First-principles data

A Cu_Ga center in wurtzite GaN (charge +1, spin 3/2, about C3v symmetry, nucleus: N with 1 Cu at 1.96 Å and 3 Ga at 1.97 to 1.98 Å, 1.96 Å from the atom with the most spin, mean of 3 alike) was studied in PBEsol on HSE06 geometries, where its isotropic ¹⁴N hyperfine coupling a equals 6.22 MHz, its axial ¹⁴N hyperfine coupling b (A∥ = a + 2b) equals 3.41 MHz, its quadrupole coupling eQVzz/h of ¹⁴N equals 0.77 MHz and its net spin on the atom (in its Voronoi cell) equals 0.332 electrons.
Within r²SCAN, a Zn atom (bonded to 4 O; 3.40 Å from the defect) at an O vacancy (charge 0; the missing O was bonded to 3 In; nearest metals In at 1.7 Å, In at 1.9 Å, In at 2.0 Å, Zn at 3.1 Å and Zn at 3.4 Å) in amorphous InGaZnO4 of low density (4.75 g/cm³) (remark: not checked against measurements; a learned potential made the glass; with the core hole its sign may differ) is found to have an initial-state Zn 1s binding-energy shift (relative to its element's mean in the defect-free film) of 0.47 eV and an initial-state Zn 1s binding-energy shift (relative to the same atom without the defect) of 0.08 eV.
A C atom (bonded to 2 H, C and Zn, and to Mo of the surface) of intact adsorbed ZnEt2 on bare Mo(110) (coverage 0.89 per nm²) was studied in PBEsol ΔSCF on r2SCAN+rVV10 geometries (remark: its lab check passed, but had no case like this; at best metastable, as a reacted form is lower), where its core-level C 1s binding energy (from the Fermi level, calibrated to one measured line) equals 283.90 eV.
CH₂CCH_ads → CHCCH_ads + H_ads on silicon-terminated CoSi₂(111) was studied in harmonic transition-state theory on rev-vdW-DF2 (remark: this method missed its lab check on barriers), where its log10 of the forward rate constant in s⁻¹ (200 °C) equals 0.6, its log10 of the forward rate constant in s⁻¹ (300 °C) equals 2.9, its log10 of the forward rate constant in s⁻¹ (400 °C) equals 4.5 and its log10 of the backward rate constant in s⁻¹ (300 °C, per site at unit coverages) equals 4.9.
Within scalar-relativistic Hartree-Fock, the isolated neutral F–Kr diatomic system (b = 0 trajectory on the lowest electronic state found, as a function of relative translational energy) (remark: not checked against measurements) is found to have a distance of closest approach (at 1000 eV) of 0.4359 Å and a distance of closest approach (at 3000 eV) of 0.2843 Å.
Within optB86b-vdW on r2SCAN geometries, Li migration by the vacancy mechanism in Cu (Fm-3m) (on Cu's site, paired with a vacancy of Cu) (remark: not checked against measurements) is found to have a migration barrier (in all three dimensions) of 0.70 eV, a top of the highest hop in which the guest moves (above the lowest guest-vacancy pair) of 0.29 eV and a solute-vacancy binding energy (positive if they attract) of 0.03 eV.
the gas-phase ion-pair dissociation e⁻ + SeHF → SeH⁺ + F⁻ + e⁻ was studied in ωB97M-V//ωB97X-D3(BJ) (remark: not checked against measurements), where its thermochemical threshold energy at 0 K equals 9.70 eV.
the reaction Ru(acac)2(CO)2* → Ru(CH3C(O)CHC(CH2)O)(acac)(CO)2* + H* on Ru(0001) precovered with 5.0 H per nm² (1.59 nm² cell, acac: acetylacetonate) was studied in RPBE//rev-vdW-DF2 (remark: the search may have missed a lower arrangement of the layer), where its energy of the transition state less that on the clean surface, both relative to the gas equals 0.22 eV.